With RPBE, we obtain for a single Pd adatom on the Ni(100) surface a d(ad–Ni), shortest, most stable site of 2.52 Å, an adatom z coordinate at its ground-state site, with the clean surface's topmost atom at z = 0 of 1.78 Å, a net atomic charge from Bader analysis at the most stable site of -0.22 e and an abs(m_s) of the adatom from Hirshfeld partitioning, lowest-energy adsorption site of 0.25 Bohr magnetons.